{"compound": "SiO₂ (amorphous, densified)", "system": "one HF molecule", "method": "PBE0-D3(BJ) on r2SCAN+rVV10 geometries", "remark": "not checked against measurements; the glass is a bond-switching model", "solution energy E_sol at the lowest-energy site (gas-phase reference, negative = bound, median over 5 simulation cells) [eV]": -0.32}